First-principles data

Calculations on NaLiPdO2 (Imm2) with r2SCAN yield a distance to the next valence band of 1.23 eV.

Calculations on NaBaScF6 (P-31c) with r2SCAN yield a distance to the next valence band of 0.00 eV.

Calculations on RbTaOCl4 (C2) with r2SCAN+rVV10 yield a distance to the next valence band of 0.03 eV.

With r2SCAN+rVV10, we obtain for Fr2CaBr2Cl2 (I4/mmm) a distance to the next valence band of 0.00 eV.

Calculations on C18H14Br4N2O6 (P-1) with r2SCAN+rVV10 yield a distance to the next valence band of 0.02 eV.

With r2SCAN+rVV10, we obtain for C20H16F8I4O4 (P-1) a distance to the next valence band of 0.01 eV.

Calculations on KLiZrTe3 (P21/m) with r2SCAN+rVV10 yield a distance to the next valence band of 0.00 eV.

With r2SCAN+rVV10, we obtain for Na2BCl5 (Cm) a distance to the next valence band of 0.00 eV.

With r2SCAN, we obtain for RaPbSn (P3m1) a distance to the next valence band of 0.85 eV.

With r2SCAN, we obtain for TlSrVO4 (P212121) a distance to the next valence band of 0.03 eV.

With r2SCAN, we obtain for K4PaTa3O12 (Im-3m) a distance to the next valence band of 0.00 eV.

Calculations on Sr6PbO8 (Fm-3m) with r2SCAN yield a distance to the next valence band of 0.00 eV.

With r2SCAN+rVV10, we obtain for Sr2GeSb2 (P21/c) a distance to the next valence band of 0.05 eV.

Calculations on K3Ag3Ta2S8 (C2/c) with r2SCAN+rVV10 yield a distance to the next valence band of 0.00 eV.

Calculations on CsLaCdS3 (Cmcm) with r2SCAN+rVV10 yield a distance to the next valence band of 0.00 eV.

Calculations on Li2YReN4 (C2) with r2SCAN yield a distance to the next valence band of 0.05 eV.